gaseous HfOCl2 (name: dichlorooxohafnium) was studied in ωB97M-V//ωB97X-D3(BJ) (remark: not checked against measurements), where its ionisation energy (vertical) equals 11.06 eV, its adiabatic ionization potential equals 10.28 eV, its E(neutral) − E(anion) with both at the neutral equilibrium geometry equals 2.02 eV, its adiabatic electron affinity Eea equals 2.08 eV and its VDE (anion) equals 2.24 eV.
Within r²SCAN-D4//ωB97X-D3(BJ), gaseous ZrCp(OH)2 (name: (cyclopentadienyl)dihydroxozirconium) (remark: not checked against measurements) is found to have an ionisation energy (vertical) of 6.02 eV and an adiabatic ionization potential of 5.98 eV.
gaseous InCl2(OtBu) (name: (tert-butoxo)dichloroindium) was studied in ωB97M-V//ωB97X-D3(BJ) (remark: not checked against measurements), where its ionisation energy (vertical) equals 10.02 eV, its E(neutral) − E(anion) with both at the neutral equilibrium geometry equals 0.68 eV, its adiabatic electron affinity Eea equals 2.07 eV and its VDE (anion) equals 3.29 eV.
gaseous HfEtCl (name: chloro(ethyl)hafnium) was studied in B2GP-PLYP-D3(BJ)//ωB97X-D3(BJ) (remark: not checked against measurements; the spin-orbit correction may lower a closed shell slightly too much), where its ionisation energy (vertical) equals 7.11 eV, its adiabatic ionization energy (AIE) including structural rearrangement of the cation equals 6.58 eV, its E(neutral) − E(anion) with both at the neutral equilibrium geometry equals 0.64 eV and its adiabatic electron affinity Eea equals 0.76 eV.
gaseous MoCl(NMe2) (name: chloro(dimethylamido)molybdenum) was studied in r²SCAN-D4//ωB97X-D3(BJ) (remark: not checked against measurements), where its ionisation energy (vertical) equals 7.54 eV, its adiabatic ionization potential equals 6.79 eV and its E(neutral) − E(anion) with both at the neutral equilibrium geometry equals 0.47 eV.
Within CCSD(T)//ωB97X-D3(BJ), gaseous Ir(chd) (name: (1,3-cyclohexadiene)iridium) (remark: not checked against measurements) is found to have an ionisation energy (vertical) of 6.25 eV, an adiabatic ionization potential of 6.08 eV, an E(neutral) − E(anion) with both at the neutral equilibrium geometry of 0.54 eV, an adiabatic electron affinity Eea of 0.73 eV and a VDE (anion) of 0.78 eV.
gaseous ReS2 (name: rhenium disulfide) was studied in B2GP-PLYP-D3(BJ)//ωB97X-D3(BJ) (remark: not checked against measurements; spin-contaminated), where its ionisation energy (vertical) equals 9.05 eV.
Within PBE0-D3(BJ)//ωB97X-D3(BJ), gaseous InMe3(py) (name: trimethyl(pyridine)indium) (remark: not checked against measurements) is found to have an ionisation energy (vertical) of 7.92 eV, an adiabatic ionization potential of 7.01 eV, an E(neutral) − E(anion) with both at the neutral equilibrium geometry of 0.14 eV, an adiabatic electron affinity Eea of 0.60 eV and a VDE (anion) of 0.86 eV.